Calculated properties

formula & symmetry & lab value & method & remark & result \\
\hline
SrCaLa & P-3m1 & - & DFT (r2SCAN) & - & largest atom-resolved magnetic moment 0.25 μB; spontaneous magnetization 0.04 T; absolute DOS spin polarization at EF 51 % \\
FePtO3(OH) & P21 & - & r²SCAN+U & - & largest atom-resolved magnetic moment 3.91 μB; spontaneous magnetization 0.00 T; magnetic energy difference ΔE = E_other − EFM (lowest-energy other order) -75.4 meV per magnetic atom \\
Ag2FeSnS4 & I-4 & - & DFT (r2SCAN) & - & largest atom-resolved magnetic moment 3.27 μB; spontaneous magnetization 0.00 T; magnetic energy difference ΔE = E_other − EFM (lowest-energy other order) -5.3 meV per magnetic atom \\
Mn2V4O13 & C2/m & - & r²SCAN+U & - & largest atom-resolved magnetic moment 4.06 μB; spontaneous magnetization 0.00 T; magnetic energy difference ΔE = E_other − EFM (lowest-energy other order) -20 meV per magnetic atom \\
BaLaFe2ON3 & C2/m & - & DFT (r2SCAN) & - & largest atom-resolved magnetic moment 3.06 μB; spontaneous magnetization 0.00 T; magnetic energy difference ΔE = E_other − EFM (lowest-energy other order) -337 meV per magnetic atom \\
Sc2Tl & P63/mmc & - & DFT (r2SCAN) & - & largest atom-resolved magnetic moment 0.48 μB; spontaneous magnetization 0.17 T; absolute DOS spin polarization at EF 85 %; magnetic energy difference ΔE = E_other − EFM (lowest-energy other order) 8 meV per magnetic atom \\
KFeI4 & P4/nbm & - & DFT (r2SCAN) & - & largest atom-resolved magnetic moment 3.71 μB; spontaneous magnetization 0.00 T; magnetic energy difference ΔE = E_other − EFM (lowest-energy other order) -27 meV per magnetic atom \\
KAg2MoF6 & Fm-3m & - & r²SCAN+U & the magnetic order is undecided & largest atom-resolved magnetic moment 1.69 μB; spontaneous magnetization 0.20 T; absolute DOS spin polarization at EF 84 %; magnetic energy difference ΔE = E_other − EFM (lowest-energy other order) 0.0 meV per magnetic atom \\
half-Heusler MnIrSb & F-43m & saturation moment per atom 1.27 μB (C1_b half-Heusler) & DFT (r2SCAN) & the magnetic order is undecided & largest atom-resolved magnetic moment 3.80 μB; spontaneous magnetization 0.70 T; absolute DOS spin polarization at EF 17 %; magnetic energy difference ΔE = E_other − EFM (lowest-energy other order) 1 meV per magnetic atom \\
LiGeN2 & Pna21 & - & DFT (r2SCAN) & - & largest atom-resolved magnetic moment 0.54 μB; spontaneous magnetization 0.25 T; absolute DOS spin polarization at EF 100 %; magnetic energy difference ΔE = E_other − EFM (lowest-energy other order) 11 meV per magnetic atom \\
KCuMn3S4 & Cmme & - & DFT (r2SCAN) & - & largest atom-resolved magnetic moment 4.31 μB; spontaneous magnetization 0.76 T \\
tavorite-type basic ferric sulfate & - & Fe(SO4)(OH) (Pnma): ordered moment 4.55 μB (for Fe, 4.2 K, neutron powder diffraction) & DFT (PBEsol) & - & largest atom-resolved magnetic moment 3.67 μB; spontaneous magnetization 0.00 T; magnetic energy difference ΔE = E_other − EFM (lowest-energy other order) -182 meV per magnetic atom \\